Calculated properties

Formula	Space group	Functional	ΔEf [eV per atom]
potassium rhodium phosphide KRh2P2	I4/mmm, no. 139	DFT (r2SCAN)	-0.85